Calculated properties

a single Ir adatom on Nb(110) by r2SCAN+rVV10 -> nearest-neighbour distance to Nb at the preferred adsorption site 2.44 angstrom, vertical distance above the outermost atom of the clean surface, at the minimum-energy site 1.76 angstrom, Bader charge at the lowest-energy site -1.14 e, abs(ms) of the adatom from Hirshfeld partitioning, lowest-energy adsorption site 0.00 Bohr magnetons